DFT results

HISS run on interstitial H near the interface of Al2O3 on Al0.25Ga0.75N(0001), 5.0 Å into the Al0.25Ga0.75N from interface 2, the N face, (000-1), of Al0.25Ga0.75N against Al2O3, bonded to 1 N at charge +1, bonded to 2 Al + 1 Ga at charge -1 (remark: one site in one model; the same calculation in HSE06 missed its lab check) finished: transition level above valence band of Al0.25Ga0.75N (+1/-1) = 3.71 eV